Calculated properties

Within r²SCAN, an O atom (bonded to 2 In and 2 Zn at 1.96 to 2.32 Å) in reduced-density amorphous InGaZnO4 (ρ = 4.75 g cm⁻³) (melt-quench model no. 3, without defects) (remark: such values missed their lab check; a learned potential made the glass) is found to have a ¹⁷O QCC (C_Q) of 2.28 MHz and an EFG asymmetry parameter η of 0.11.